compound	space group	system	functional	remark	result	experiment
Cu2Al	P-3m1	(10-10) face, 10.7 Å film	LDA	-	density of states within about 0.2 eV of the Fermi energy 0.334 states/eV per atom	-
Co2Pd3Ni3	Cm	Cu dopant on a Pd site (next to 4 Co, 5 Ni and 3 Pd), 1 in 9	PET-OMat-S (machine-learned potential)	-	substitutional energy 0.08 eV	-
Ba2SnTiO6	Fm-3m	P dopant on an O site, 4.17% P	TASK	-	total spin magnetic moment of the cell 1 Bohr magnetons; largest local spin magnetic moment μ_spin 0.366 Bohr magnetons	-
WGe2	Fmmm	-	r²SCAN	-	unit-cell edge length a 4.699 Å; cell length b 4.700 Å; unit-cell parameter c 8.182 Å; ρ_calc 12.10 g cm⁻³; nearest-neighbor distance averaged over all atoms 2.670 Å; average bond length from Ge to its 10 closest atoms 2.723 Å	WGe2 (MoSi2 type, I4/mmm): density 12.1 g/cm³ (X-ray density, Ge-rich limit of homogeneity range, X-ray powder diffraction)
La3Ru2Sn7	P2/m	neutral Sn-on-Ru antisite defect, 24-atom cell	PBEsol	-	density of states within about 0.4 eV of the Fermi energy 0.555 states/eV per atom	-
HfTiTe4	P2/m	-	r2SCAN+D3(BJ)	-	density of states within about 0.4 eV of the Fermi energy 0.381 states/eV per atom	-
Sn2HgBi2	P4/mbm	(100) face, 8.6 Å film	HSE06	doubtful	work function 4.17 eV	-
TiPt4Pd3Si8	Pm	Ru substituting for Pt (site 3 of 4), 1 in 8	r²SCAN	-	substitutional energy 0.02 eV	-